Calculated properties

| compound | space group | case | method | remark | result |
|---|---|---|---|---|---|
| ordered BeHgS0.5Te1.5 | Pmm2 | -1% equibiaxial strain in (001) | vdW-DF2 | - | V/N 28.7 Å^3/atom |
| NbVPd8 | Cmmm | - | LDA | doubtful: it includes the strain energy of another functional's geometry | ΔH_f -0.17 eV per atom |
| LiAgB2S4 | I-4 | - | PBEsol | - | ΔH_f -0.58 eV per atom |
| ZrNb4 | C2/m | - | r2SCAN | - | calculated band gap 0.00 eV |
| GeSi6C | R3m | at a pressure of 15 GPa | r2SCAN | - | a 3.555 Å; lattice constant c 35.40 Å; density 3.254 g/cm^3; mean nearest-neighbour (NN) spacing 2.119 Å; shortest Ge–neighbor distance in the first coordination shell 2.128 Å; distance from Ge to its farthest first-shell neighbor 2.308 Å |
| AgIn2NiBiSb | C2 | at a pressure of 2 GPa | GAM | - | V/N 22.2 Å^3/atom |
| ordered AgInTe1.5Se0.5 | C2 | - | OFR2 | doubtful: the gap is so narrow that the bands may be inverted | conduction-band effective mass 0.04 m_e |
| Ta2VCrCo2 | C2/m | - | HSE06 | - | DOS within ~0.2 eV of E_F 0.683 states/eV per atom; isotropic shear modulus μ (Hill approximation) 108.7 GPa; Hill Young's modulus E_H 286.0 GPa; ν_VRH 0.315; longitudinal sound velocity v_l (polycrystalline) 5.730 km s⁻¹; v_t (polycrystal) 2.977 km s⁻¹ |
| ordered CaAuAs0.25P0.75 | Fmm2 | - | r2SCAN | - | calculated band gap 0.00 eV |
| CuAlBi | P63mc | - | vdW-DF3-opt2 | - | DOS within ~0.2 eV of E_F 0.431 states/eV per atom |
| ScPdP | P-62m | - | optB86b-vdW | - | calculated band gap 0.00 eV |
| RbY2InS4 | P-6m2 | +2% biaxial strain in the (11-20) plane, other dimensions held | r2SCAN | - | static dielectric constant 21.3 |